When Sr₂Ti₂Sb₂OF₂ in I4/mmm, no. 139 is calculated with r²SCAN, the magnetic moment per atom is 0.0 μ_B/atom.
When F-43m ThNiSn(110) on I-42d CuInSe2(110) is calculated with r2SCAN+rVV10 with HSE06 band edges, the ΔE_v (ThNiSn relative to CuInSe₂) is 0.600 eV and the ΔE_c (ThNiSn relative to CuInSe₂) is 0.0909 eV.